Compound  Theory  Remark  Conduction-band edge of the film above that of the substrate [eV]  lab value
F-43m GaSb(110) on I-42d CuGaTe2(110)  r2SCAN+rVV10 with dielectric-dependent hybrid r2SCAN band edges  this method missed its lab check  -0.24  -
MoS2 (0001) [P63/mmc]/4H SiC (0001)A  r2SCAN+rVV10 with dielectric-dependent hybrid r2SCAN band edges  this method missed its lab check  -1.18  -
Fd-3m Ge(110) on F-43m GaAs(110)  r2SCAN+rVV10 with HSE06 band edges  this method missed its lab check  -0.05  the interface of GaAs with Ge: conduction band offset = 0.15 eV (in size, single crystal, approximate, non-degenerate Ge on non-degenerate GaAs, from heterojunction electrical characteristics)
CdS (110) [F-43m]/ZnTe (110) [F-43m]  HSE06  this method missed its lab check  -1.27  -
AlAs (110) [F-43m]/CuAlSe2 (110) [I-42d]  r2SCAN+rVV10 with HSE06 band edges  this method missed its lab check  -0.07  -
ZnSe (100) [F-43m]/GaP (100) [F-43m], coincidence cell 2  r2SCAN+rVV10  this method missed its lab check  -0.04  -
GaAs (100) [F-43m]/AlAs (100) [F-43m], coincidence cell 2  HSE06  this method missed its lab check  -0.10  the interface of GaAs with AlAs: conduction band offset = 0.29 eV (AlAs's edge is the higher, 300 K)
CuAlTe2 (110) [I-42d]/CdS (110) [F-43m]  HSE06  this method missed its lab check  1.62  -
InAs (110) [F-43m]/CuInSe2 (110) [I-42d]  HSE06  this method missed its lab check  -0.22  -
BeTe (100) [F-43m]/AlAs (100) [F-43m], coincidence cell 2  r2SCAN+rVV10  this method missed its lab check  1.09  -
I-42d CuInSe2(110) on F-43m GaAs(110)  HSE06  this method missed its lab check  -0.81  -
Fd-3m Ge(110) on F-43m InP(110)  r2SCAN+rVV10 with dielectric-dependent hybrid r2SCAN band edges  this method missed its lab check  -0.03  the interface of Ge with InP: conduction band offset = 0.04 eV (Ge's edge is the higher, (110) face, amorphous Ge on InP(110), photoemission)